TaMo (Cmmm); DFT (r2SCAN); spin polarisation of the current, negative for the minority spin 0.00 %; lowest plasma frequency of any direction 5.85 eV; highest plasma frequency of any direction 7.23 eV; resistivity times mean free path 8.5 10⁻¹⁶ Ω m²; resistivity times mean free path, along the best axis 7.2 10⁻¹⁶ Ω m²; resistivity times mean free path, along the worst axis 11.0 10⁻¹⁶ Ω m²
CsRb₂BaBi₄O₁₂ (P4/mmm); r2SCAN+rVV10; spin polarisation of the current, negative for the minority spin 0.00 %; root-mean-square Fermi velocity 9.75 10⁵ m/s; lowest plasma frequency of any direction 2.73 eV; resistivity times mean free path 59.0 10⁻¹⁶ Ω m²; resistivity times mean free path, along the best axis 55.2 10⁻¹⁶ Ω m²; resistivity times mean free path, along the worst axis 68.5 10⁻¹⁶ Ω m²
MoCoP (Pnma); DFT (r2SCAN); spin polarisation of the current, negative for the minority spin 28 %; lowest plasma frequency of any direction 1.54 eV; highest plasma frequency of any direction 2.71 eV; resistivity times mean free path 26.2 10⁻¹⁶ Ω m²; resistivity times mean free path, along the best axis 17.7 10⁻¹⁶ Ω m²; resistivity times mean free path, along the worst axis 50.7 10⁻¹⁶ Ω m²
Ca₂HfTaO₆ (P2₁/c); DFT (r2SCAN); spin polarisation of the current, negative for the minority spin 0.00 %; lowest plasma frequency of any direction 0.79 eV; highest plasma frequency of any direction 1.09 eV; resistivity times mean free path 102.7 10⁻¹⁶ Ω m²; resistivity times mean free path, along the best axis 79.6 10⁻¹⁶ Ω m²; resistivity times mean free path, along the worst axis 174.0 10⁻¹⁶ Ω m²
Li₄Ir₃F (P6₃/mmc); r2SCAN+rVV10; spin polarisation of the current, negative for the minority spin 0.00 %; root-mean-square Fermi velocity 6.64 10⁵ m/s; lowest plasma frequency of any direction 0.13 eV; resistivity times mean free path 9.5 10⁻¹⁶ Ω m²; resistivity times mean free path, along the best axis 6.3 10⁻¹⁶ Ω m²; highest plasma frequency of any direction 8.02 eV
TlIn₂S₄ (I4̄); DFT (r2SCAN); spin polarisation of the current, negative for the minority spin -7 %; lowest plasma frequency of any direction 0.86 eV; highest plasma frequency of any direction 2.21 eV; resistivity times mean free path 40.9 10⁻¹⁶ Ω m²; resistivity times mean free path, along the best axis 30.2 10⁻¹⁶ Ω m²; resistivity times mean free path, along the worst axis 140.0 10⁻¹⁶ Ω m²
Ag₂HgCd₂ (I4/mmm); r2SCAN+rVV10; spin polarisation of the current, negative for the minority spin 0.00 %; root-mean-square Fermi velocity 14.23 10⁵ m/s; lowest plasma frequency of any direction 7.99 eV; resistivity times mean free path 11.1 10⁻¹⁶ Ω m²; resistivity times mean free path, along the best axis 11.0 10⁻¹⁶ Ω m²; resistivity times mean free path, along the worst axis 11.5 10⁻¹⁶ Ω m²
PaRuGe (P2₁/m); DFT (r2SCAN); spin polarisation of the current, negative for the minority spin 0.00 %; lowest plasma frequency of any direction 1.84 eV; highest plasma frequency of any direction 2.77 eV; resistivity times mean free path 23.0 10⁻¹⁶ Ω m²; resistivity times mean free path, along the best axis 14.0 10⁻¹⁶ Ω m²; resistivity times mean free path, along the worst axis 36.0 10⁻¹⁶ Ω m²
CuAu₂Zn₃ (P4/mmm); DFT (r2SCAN); spin polarisation of the current, negative for the minority spin 0.00 %; lowest plasma frequency of any direction 7.73 eV; highest plasma frequency of any direction 8.64 eV; resistivity times mean free path 9.5 10⁻¹⁶ Ω m²; resistivity times mean free path, along the best axis 8.9 10⁻¹⁶ Ω m²; resistivity times mean free path, along the worst axis 11.2 10⁻¹⁶ Ω m²
Cu₃Zn₂Ga (P3m1); DFT (r2SCAN); spin polarisation of the current, negative for the minority spin 0.00 %; lowest plasma frequency of any direction 4.00 eV; highest plasma frequency of any direction 4.53 eV; resistivity times mean free path 27.5 10⁻¹⁶ Ω m²; resistivity times mean free path, along the best axis 23.1 10⁻¹⁶ Ω m²; resistivity times mean free path, along the worst axis 30.4 10⁻¹⁶ Ω m²
WC (Fm3̄m); DFT (r2SCAN); spin polarisation of the current, negative for the minority spin 0.00 %; lowest plasma frequency of any direction 9.63 eV; highest plasma frequency of any direction 9.63 eV; resistivity times mean free path 4.7 10⁻¹⁶ Ω m²; resistivity times mean free path, along the best axis 4.7 10⁻¹⁶ Ω m²; resistivity times mean free path, along the worst axis 4.7 10⁻¹⁶ Ω m²
Nb3S2 (I4/mmm); DFT (r2SCAN); spin polarisation of the current, negative for the minority spin 0.00 %; lowest plasma frequency of any direction 2.45 eV; highest plasma frequency of any direction 5.12 eV; resistivity times mean free path 14.3 10⁻¹⁶ Ω m²; resistivity times mean free path, along the best axis 10.7 10⁻¹⁶ Ω m²; resistivity times mean free path, along the worst axis 43.0 10⁻¹⁶ Ω m²
AuBe₂ (Fd3̄m); DFT (r2SCAN); spin polarisation of the current, negative for the minority spin 0.00 %; lowest plasma frequency of any direction 6.24 eV; highest plasma frequency of any direction 6.24 eV; resistivity times mean free path 14.8 10⁻¹⁶ Ω m²; resistivity times mean free path, along the best axis 14.8 10⁻¹⁶ Ω m²; resistivity times mean free path, along the worst axis 14.8 10⁻¹⁶ Ω m²
Cu₂Si₂As₃P (Cmm2); DFT (r2SCAN); spin polarisation of the current, negative for the minority spin 0.00 %; lowest plasma frequency of any direction 2.40 eV; highest plasma frequency of any direction 4.33 eV; resistivity times mean free path 21.5 10⁻¹⁶ Ω m²; resistivity times mean free path, along the best axis 16.6 10⁻¹⁶ Ω m²; resistivity times mean free path, along the worst axis 40.2 10⁻¹⁶ Ω m²
TiTaCS₂ (Pnma); DFT (r2SCAN); spin polarisation of the current, negative for the minority spin 0.00 %; lowest plasma frequency of any direction 0.71 eV; highest plasma frequency of any direction 4.80 eV; resistivity times mean free path 21.2 10⁻¹⁶ Ω m²; resistivity times mean free path, along the best axis 13.4 10⁻¹⁶ Ω m²; resistivity times mean free path, along the worst axis 539.5 10⁻¹⁶ Ω m²
GeSb₂ (P3̄m1); r2SCAN+rVV10; spin polarisation of the current, negative for the minority spin 0.00 %; root-mean-square Fermi velocity 16.12 10⁵ m/s; lowest plasma frequency of any direction 10.81 eV; resistivity times mean free path 6.9 10⁻¹⁶ Ω m²; resistivity times mean free path, along the best axis 6.9 10⁻¹⁶ Ω m²; resistivity times mean free path, along the worst axis 6.9 10⁻¹⁶ Ω m²